First-principles data

formula & space group & case & functional & remark & result \\
\hline
trigonal CuSe$_{2}$Zr & P$\bar{3}$m1 & - & r2SCAN+D3(BJ) & - & N(E) within ~0.2 eV of E$_{F}$ 0.413 states/eV per atom; ⟨v$_{F}$⟩ 5.311 10⁵ m/s \\
orthorhombic BaLa$_{2}$Zn$_{2}$ & Cmmm & - & GGA-PBEsol & - & N(E) within ~0.2 eV of E$_{F}$ 1.215 states/eV per atom; VRH shear modulus G 14.16 GPa; Young's modulus (Voigt–Reuss–Hill average) 35.59 GPa; Hill-averaged Poisson ratio 0.257; polycrystalline longitudinal sound velocity 2.697 km s⁻¹; transverse wave speed c$_{T}$ in a polycrystalline solid 1.543 km s⁻¹ \\
hexagonal GePdSc & P$\bar{6}$2m & - & HSE03 & - & N(E) within ~0.2 eV of E$_{F}$ 0.465 states/eV per atom \\
laitakarite (Bi$_{4}$SSe$_{2}$) & - & 1.5 GPa & HISS & - & N(E) within ~0.2 eV of E$_{F}$ 0.058 states/eV per atom \\
LaYAl2In2 & P-3m1 & on the lattice of LaYZn2In2 & r²SCAN & - & N(E) within ~0.2 eV of E$_{F}$ 0.465 states/eV per atom; Drude plasma energy ħω_p averaged over directions 4.048 eV; intraband plasma frequency ω$_{p}$ (E ∥ ab) 3.701 eV; c-axis unscreened plasma energy 4.663 eV; ρ$_{0λ}$ averaged over transport directions 18.14 10⁻¹⁶ Ω m²; basal-plane resistivity scaling figure of merit (ρ$_{0λ}$) 21.86 10⁻¹⁶ Ω m² \\
hexagonal HfTe$_{2}$ (hafnium(IV) telluride) & P6$_{3}$mc & - & r2SCAN+rVV10 & - & N(E) within ~0.2 eV of E$_{F}$ 0.200 states/eV per atom \\
Pt8NiPd & P4/m & -1.6% biaxial strain in the (001) plane & HSEsol & - & N(E) within ~0.2 eV of E$_{F}$ 0.532 states/eV per atom; spin polarization ratio near the Fermi energy -29.62 %; maximum atom-resolved spin moment 1.390 μB \\
CaLaPdAg & F-43m & - & WC & - & N(E) within ~0.2 eV of E$_{F}$ 0.665 states/eV per atom; ⟨v$_{F}$⟩ 5.142 10⁵ m/s \\
rhombohedral Cu$_{3}$InMg$_{3}$ & R$\bar{3}$m & at the lattice parameters of Mg$_{3}$Rh$_{3}$In & GGA-PBEsol & doubtful & N(E) within ~0.2 eV of E$_{F}$ 0.322 states/eV per atom \\
theta-tantalum(III) nitride & P$\bar{6}$m2 & -0.75% biaxial strain parallel to (10$\bar{1}$0) & MS-B86bl & - & N(E) within ~0.2 eV of E$_{F}$ 0.030 states/eV per atom; energy difference ΔE with respect to the unstrained lattice 3.312 meV/atom; ⟨σ$_{∥}$⟩ (tension positive) -6.146 GPa \\
orthorhombic Lu$_{3}$N$_{4}$Nb & Cmmm & - & GGA-PBEsol & - & N(E) within ~0.2 eV of E$_{F}$ 0.243 states/eV per atom; VRH shear modulus G 167.7 GPa; Young's modulus (Voigt–Reuss–Hill average) 402.2 GPa; Hill-averaged Poisson ratio 0.199; polycrystalline longitudinal sound velocity 6.217 km s⁻¹; transverse wave speed c$_{T}$ in a polycrystalline solid 3.810 km s⁻¹ \\
trigonal GaY$_{3}$Zn$_{2}$ & P$\bar{3}$m1 & - & r2SCAN+SOC & - & N(E) within ~0.2 eV of E$_{F}$ 0.729 states/eV per atom \\
D022 NbNi$_{3}$ & - & [110] axis strained uniaxially by +0.5% & LDA & - & N(E) within ~0.2 eV of E$_{F}$ 0.410 states/eV per atom; ⟨v$_{F}$⟩ 4.128 10⁵ m/s; energy difference ΔE with respect to the unstrained lattice 0.275 meV/atom; uniaxial stress σ (positive in tension) 1.445 GPa \\
monoclinic K$_{6}$OZn$_{3}$ & C2/m & at the lattice parameters of K$_{6}$Hg$_{3}$O & GGA-PBEsol & - & N(E) within ~0.2 eV of E$_{F}$ 0.439 states/eV per atom \\
rhombohedral MoPd$_{3}$ & R$\bar{3}$m & shear strain of +6.75% between the [1$\bar{1}$00] and [11$\bar{2}$0] directions & r²SCAN & - & N(E) within ~0.2 eV of E$_{F}$ 0.923 states/eV per atom; ⟨v$_{F}$⟩ 4.262 10⁵ m/s; energy difference ΔE with respect to the unstrained lattice 8.749 meV/atom; τ$_{shear}$ 3.187 GPa \\
trigonal NbSSe$_{3}$W & P3m1 & +0.8% biaxial strain parallel to (0001) & rVV10 & - & N(E) within ~0.2 eV of E$_{F}$ 0.574 states/eV per atom; energy difference ΔE with respect to the unstrained lattice 1.677 meV/atom; ⟨σ$_{∥}$⟩ (tension positive) 1.577 GPa \\
rhombohedral HgPb$_{3}$Te$_{4}$ & R3m & at the lattice parameters of Cd$_{3}$HgTe$_{4}$ & r²SCAN & doubtful & N(E) within ~0.2 eV of E$_{F}$ 0.249 states/eV per atom \\
trigonal Ag$_{2}$Cu$_{2}$LaMg & P$\bar{3}$m1 & - & r²SCAN & - & N(E) within ~0.2 eV of E$_{F}$ 0.388 states/eV per atom \\
cubic AlBaPt$_{4}$ & F$\bar{4}$3m & - & r2SCAN+SOC & - & N(E) within ~0.2 eV of E$_{F}$ 0.358 states/eV per atom \\
Y2CuAl3 & Cm & - & HSE & - & N(E) within ~0.2 eV of E$_{F}$ 0.533 states/eV per atom; VRH shear modulus G 54.93 GPa; Young's modulus (Voigt–Reuss–Hill average) 133.4 GPa; Hill-averaged Poisson ratio 0.214; polycrystalline longitudinal sound velocity 5.885 km s⁻¹; transverse wave speed c$_{T}$ in a polycrystalline solid 3.549 km s⁻¹ \\
PdSnTe2 & R-3m & - & HSE & - & N(E) within ~0.2 eV of E$_{F}$ 0.463 states/eV per atom; ⟨v$_{F}$⟩ 9.590 10⁵ m/s \\
orthorhombic AgAlInZr & Pmmm & - & r²SCAN & - & N(E) within ~0.2 eV of E$_{F}$ 0.337 states/eV per atom; ⟨v$_{F}$⟩ 6.282 10⁵ m/s; Drude plasma energy ħω_p averaged over directions 4.598 eV; ρ$_{0λ}$ averaged over transport directions 17.59 10⁻¹⁶ Ω m² \\
trigonal Pb$_{3}$Si$_{2}$Sn$_{3}$ & P3m1 & +0.5% biaxial strain parallel to (0001) & SCAN & - & N(E) within ~0.2 eV of E$_{F}$ 0.195 states/eV per atom \\
monoclinic MoAs$_{2}$ (molybdenum diarsenide) & C2/m & [001] axis strained uniaxially by +3% & GGA-PBEsol & - & N(E) within ~0.2 eV of E$_{F}$ 0.309 states/eV per atom; energy difference ΔE with respect to the unstrained lattice 9.870 meV/atom; uniaxial stress σ (positive in tension) 6.550 GPa \\